According to DFT (r2SCAN), Ag-site Co (site 2 of 3) in Ag4Se4Si [Cm] (1 out of 16) has a substitutional energy of 0.92 eV. At the MS-PBEl level, La-site Hf in AsLaPt [P-6m2] (1 out of 12) (remark: doubtful: it includes the strain energy of another functional's geometry) shows a substitutional energy of 1.83 eV. According to DFT (LDA), Sb-site Si in BiSbTe [Pnma] (1 out of 8) (remark: doubtful: it includes the strain energy of another functional's geometry) has a substitutional energy of 0.91 eV. At the r²SCAN-L level, Pt-site Ta (site 3 of 3) in tetragonal AlPt3 [P4/mbm] (1 out of 24) (remark: doubtful: it includes the strain energy of another functional's geometry) shows a substitutional energy of -1.09 eV. At the r²SCAN+SOC level, Cd substituting for Y in YB6 [Pm-3m] (1 in 8) shows a substitutional energy of 4.72 eV. At the hybrid DFT (HSE06) level, Zr substituting for Mn in MnAl [P4/mmm] (1 in 16) (remark: doubtful) shows a substitutional energy of -0.68 eV. At the DFT (r2SCAN) level, In-site Al (site 2 of 2) in As2GaIn3Sb2 [Amm2] (1 out of 12) shows a substitutional energy of -0.28 eV. At the GAM level, Zr-site Sc in AsAuZr4 [P4/mcc] (1 out of 16) (remark: doubtful: it includes the strain energy of another functional's geometry) shows a substitutional energy of 0.17 eV. According to N12, Ta-site Li in Ba2LaO6Ta [R-3] (1 out of 4) (remark: doubtful: it includes the strain energy of another functional's geometry) has a substitutional energy of 12.35 eV. According to DFT (PBEsol), N-site O (site 1 of 3) in N5Ta3V2 [P-6m2] (1 out of 20) has a substitutional energy of -0.95 eV. According to r²SCAN+D3(BJ), Ir substituting for Sn in 1T-SnSe2 [P-3m1] (1 in 9) has a substitutional energy of 0.21 eV. At the optB88-vdW level, P-site Si in Ag3PSe4 [P-43n] (1 out of 4) (remark: doubtful: it includes the strain energy of another functional's geometry) shows a substitutional energy of -1.22 eV. At the hybrid DFT (HSE06) level, O-site N (2-fold site) in LiNbO3 [Pm] (1 out of 18) (remark: doubtful: it includes the strain energy of another functional's geometry) shows a substitutional energy of 5.40 eV. At the PET-MAD-S 1.6 (machine-learned potential) level, Ga-site Ge in CrGa2Nb6 [P31m] (1 out of 6) shows a substitutional energy of -0.61 eV. At the optPBE-vdW level, Se-site As in Cd2S2SeSn [P3m1] (1 out of 4) (remark: doubtful: it includes the strain energy of another functional's geometry) shows a substitutional energy of 1.19 eV. At the DFT (PBEsol) level, O-site P (4-fold site) in La4O12Ti3 [R-3] (1 out of 24) shows a substitutional energy of 6.67 eV. At the r²SCAN+D3(BJ) level, Ta-site In in orthorhombic LaO4Ta (1 out of 4) shows a substitutional energy of 9.25 eV. At the SOGGA level, Cu substituting for Mo in MoP [P3m1] (1 in 18) (remark: doubtful: it includes the strain energy of another functional's geometry) shows a substitutional energy of 2.56 eV. At the DFT (r2SCAN) level, Se-site P (next to 4 Hg) in Hg3MgSe2Te2 [Pmm2] (1 out of 8) shows a substitutional energy of 1.28 eV. At the r²SCAN+rVV10 level, Rh-site Fe (next to 8 Rh and 4 Ru) in Rh5Ru4 [I4/mmm] (1 out of 15) shows a substitutional energy of 0.26 eV. According to DFT (PBEsol), P-site Cl (6-fold site) in Co5LaP3 [Cmcm] (1 out of 12) has a substitutional energy of 2.94 eV. According to r²SCAN+rVV10, Sb substituting for As in Ga4NPAs2 [Amm2] (1 in 8) has a substitutional energy of 1.13 eV. At the r²SCAN+D3(BJ) level, Zn substituting for Ga (4-fold site) in La2Pd4Ga3Si [C222] (1 in 9) (remark: doubtful: it includes the strain energy of another functional's geometry) shows a substitutional energy of 0.39 eV. At the rev-vdW-DF2 level, C-site Ge in CN2Ti3 [P21/m] (1 out of 4) (remark: doubtful: it includes the strain energy of another functional's geometry) shows a substitutional energy of 4.53 eV. At the PET-MAD-S 1.6 (machine-learned potential) level, Hg-site In in Cd3HgS2Se2 [R3m] (1 out of 4) shows a substitutional energy of -0.96 eV. According to DFT (r2SCAN), Ga-site Si in GaPt2Sc2 [Immm] (1 out of 6) has a substitutional energy of 0.03 eV. According to SG4, P-site Cl in AsHfPZr [P-6m2] (1 out of 8) (remark: doubtful: it includes the strain energy of another functional's geometry) has a substitutional energy of 2.26 eV. At the DFT (PBEsol) level, Si-site Pt in Si3Ti5 [P63/mcm] (1 out of 12) shows a substitutional energy of 0.68 eV. At the hybrid DFT (HSE06) level, As substituting for Si in Sn3Ge8Si [P3m1] (1 in 4) (remark: doubtful: it includes the strain energy of another functional's geometry) shows a substitutional energy of 0.14 eV. At the DFT (PBEsol) level, Zr substituting for Cu in SrCuO2 [Cmcm] (1 in 8) shows a substitutional energy of -4.73 eV. At the SevenNet-l3i5 (machine-learned potential) level, Co-site Zr in CoFe2Ge [F-43m] (1 out of 8) shows a substitutional energy of 0.48 eV. At the PET-OMat-S (machine-learned potential) level, Ni-site Zn in NiSnU [F-43m] (1 out of 8) shows a substitutional energy of 1.26 eV.